Task: estimate the HSE06+D3 result for tetragonal VOF2 (P4mm).
Answer: energy of formation -2.87 eV/atom

Q: What does r²SCAN+rVV10 give for KVCl6 (F-43m)?
A: The energy of formation is -1.52 eV/atom.

Task: estimate the r2SCAN meta-GGA result for FeV2S4 (C2/m).
Answer: energy of formation -1.03 eV/atom

Task: estimate the r²SCAN+rVV10 result for La2NbReN6 (R3).
Answer: net moment 0.00 μB/atom

Q: What does HSE06 hybrid DFT give for monoclinic TaMn2As2F3 (C2)?
A: The calculated least direct gap is 1.51 eV.

Q: What does r2SCAN meta-GGA give for cubic TlAuHf (F-43m)?
A: The density is 14.15 g/cm³ and the cohesive energy is 4.19 eV/atom.

Q: What does r²SCAN+rVV10 give for tetragonal Fe2SrSe4 (I422)?
A: The volume is 25.5 Å³/atom.

Task: estimate the G0W0 from r²SCAN result for cubic LuN (Fm-3m).
Answer: calculated excess of the least direct gap over the band gap by G0W0, before the exciton 0.72 eV

Task: estimate the r2SCAN meta-GGA result for monoclinic Ta2Pr2O7Cl2 (C2/m) (remark: 4f moments left out).
Answer: net moment 0.00 μB/atom

Q: What does r2SCAN meta-GGA give for Rb2CoH5 (Fmm2)?
A: The energy of formation is -0.04 eV/atom.

Task: estimate the r²SCAN+rVV10 result for Zn2Al2S5 (P3m1).
Answer: shear modulus 33.3 GPa and Young's modulus 85.9 GPa

Q: What does r²SCAN+U give for LiCo2CrO4 (C2/m)?
A: The calculated least direct gap is 2.70 eV.